[DFT-HSE06] As vacancy with added S near the interface of Al₂O₃ on In₀.₅Ga₀.₅As(001) terminated by arsenic, 1.1 Å below the upper Al₂O₃/As-terminated In₀.₅Ga₀.₅As(001) interface (interface 1), in the In₀.₅Ga₀.₅As (remark: one site in one model; one charge is only metastable; includes a wider rearrangement of the stack; its depth differs with its charge; this method missed its lab check): ε(+1/-1) − E_VBM, In₀.₅Ga₀.₅As = 1.11 eV